| formula | case | theory | remark | energy of removal at the most favourable site found, using surface ligands where any are needed [eV] |
|---|---|---|---|---|
| α-cristobalite SiO2(101) with 4.9 single silanols per nm², after replacing 4.9 OH per nm² by Cl | removal of one surface atom as SiCl4(g), surface unit cell of 1.63 nm² | HSE06//r2SCAN+rVV10 | not checked against measurements; an upper bound | 12.77 |
| hydroxylated anatase TiO2(001), with 4.7 terminal OH per nm², after replacing 4.7 OH per nm² by Br | removal of one surface atom as TiBr4(g), surface unit cell of 1.28 nm² | r2SCAN+rVV10 | not checked against measurements; an upper bound | 6.36 |
| F-containing amorphous Al2O3 (restructured, HF uptake of 0.9 molecules nm⁻²) | removal of one surface atom as AlF3(g), surface unit cell of 1.11 nm² | r2SCAN+rVV10 | not checked against measurements; a rebuilt layer, which a real surface needn't reach; an upper bound; one patch of a glass that a learned potential made | 4.16 |
| H-terminated Si(110) (one H per top Si atom) with 3.2 H per nm² additionally adsorbed | removal of one surface atom as SiH4(g), surface unit cell of 1.25 nm² | HSE06//r2SCAN+rVV10 | not checked against measurements; a rebuilt layer, which a real surface needn't reach; an upper bound | 1.73 |